| Formula | Space group | Case | Functional | Remark | Result |
|---|---|---|---|---|---|
| bare AlN(10-10) | - | band of the C-H stretch of CH3 bonded to N (the 3rd highest in wavenumber of 6 such; one mode per cell) at the reacting site after the step Hf(NMe2)4 → Hf(NMe2)3* + NMe2*, 0.9 nm² cell | rev-vdW-DF2 | the product may have lower forms | harmonic frequency 3009 cm^-1 |
| α-cristobalite SiO2(101) with 4.9 single silanols per nm² | - | band of the Si-O stretch of OH bonded to Si (mixed with the motion of the slab's own bonds; one mode per cell) at the reacting site before the step O-MoCl4* + H2S → O-MoCl3(SH)* + HCl (earlier: MoCl5 binds at O-H and loses Cl as HCl), 1.6 nm² cell | rev-vdW-DF2 | such values missed their lab check in r2SCAN+rVV10 | harmonic frequency 877 cm^-1 |
| NH2/NH-terminated β-Si3N4(0001) (6.0 NH2 nm⁻², 6.0 NH nm⁻²) | - | band of the symmetric N-H stretch of weakly hydrogen-bonded NH2 bonded to Si (one mode per cell) at the reacting site after the step N-HfCl3* + N2H4 → N-HfCl2(NHNH2)* + HCl (earlier: HfCl4 binds at N-H and loses Cl as HCl), 1.5 nm² surface cell | r²SCAN+rVV10 | such values missed their lab check in r2SCAN+rVV10; the product may have lower forms | harmonic frequency 3524 cm^-1; harmonic band position after H → D exchange 2550 cm^-1 |
| hexagonal La2O3 | P-3m1 | N on O's site next to a vacancy of O, charge 0, at a 4-fold site of O and a 6-fold site of O, Cs symmetry, local vibrational mode: the only one | HSE06 at r²SCAN's lattice | its lab check passed, but had no case like this; may lie within the host's longitudinal optical band | harmonic vibrational frequency 564 cm^-1 |
| hydroxylated m-HfO2(-111) with 2.3 terminal and 2.3 bridging OH groups per nm² | - | band of the Hf-O stretch of O bonded to three Hf and Si (one mode per cell) at the reacting site after the step O-H* + SiCl4 → O-SiCl3* + HCl, 1.3 nm² surface cell | rev-vdW-DF2 | such values missed their lab check in r2SCAN+rVV10; the product may have lower forms; less sure, as it couples to atoms that were held | harmonic frequency 447 cm^-1 |
| bare Mo(110) | - | band of the wag of H bonded to Mo and Si (the higher in wavenumber of 2 such; one mode per cell) at the reacting site before the step SiH2Cl* → SiH2* + Cl* (earlier: SiH2Cl2 dissociates at its bond to Cl), 1.1 nm² cell | r²SCAN+rVV10 | such values missed their lab check in r2SCAN+rVV10 | harmonic frequency 566 cm^-1; harmonic band position after H → D exchange 405 cm^-1 |
| gallium(III) nitride (GaN) | - | lithium–indium complex (Li(Ga)–In(Ga)), charge -2, Cs symmetry, local vibrational mode: the 3rd highest of 9, mostly of atoms other than the defect's Li | DFT-r2SCAN | may lie within the host's longitudinal optical band | harmonic vibrational frequency 750 cm^-1 |
| otherwise Cl-passivated Si(001)-(2×1) surface | - | band of the bend of SiH bonded to two Cl and Si (the lower in wavenumber of 2 such; one mode per cell) at the reacting site after the step SiHCl3(g) → SiHCl2* + Cl* (at the two atoms of one dimer (bare Si and bare Si)), 2.4 nm² surface cell | r²SCAN+rVV10 | the product may have lower forms | harmonic frequency 755 cm^-1 |